crystal & symmetry & theory & result \\
\hline
LaPd$_2$Sn & Pnma, orthorhombic & DFT-r2SCAN & average volume per atom 22 Å³ per atom \\
OsBr2Cl2 & Cmmm & r²SCAN+rVV10 shifted to the HSE06 gap & calculated absorption threshold measured from the band-gap energy 0.27 eV; direct-transition absorption onset at α = 10 × 10⁴ cm⁻¹ 2.46 eV; α at 589 nm (direct transitions only) 1.8 per μm; ideal solar conversion efficiency of a 0.5 micron thick PV cell without phonon-assisted absorption 18.3 % \\
Y3CuSnSe7 & P63 & DFT-r2SCAN & ab-plane hole mass 0.79 m0; hole mass parallel to the c-axis 2.9 m0 \\
titanium monofluoride (TiF) & P3m1, trigonal & r²SCAN+U+rVV10 & optical dielectric constant (real part, 633 nm) 3.5; imaginary dielectric function ε$_2$(633 nm) 11 \\
Sc$_5$Se$_8$ & C2/m, monoclinic & r²SCAN+rVV10 & optical dielectric constant (real part, 633 nm) 8.3; imaginary dielectric function ε$_2$(633 nm) 1.7 \\
SrGaC & C2/m, monoclinic & DFT-r2SCAN & elastic tensor component C$_{44}$ 27.4 GPa; elastic tensor component C$_{55}$ 32.8 GPa; elastic tensor component C$_{66}$ 28.3 GPa; elastic tensor component C$_{15}$ 13.7 GPa; elastic tensor component C$_{25}$ -2.5 GPa; elastic tensor component C$_{35}$ 2.5 GPa \\
Sc3Mg2Ga4 & C2/m & DFT-r2SCAN & reflectivity at 450 nm 48 %; reflectivity at 550 nm 51 %; reflectivity at 633 nm 53 %; reflectivity at 650 nm 53 % \\
m-zirconium oxide & - & DFT-r2SCAN & average Bader volume per Zr atom 10.0 Å3; average Bader volume per O atom 12.7 Å3 \\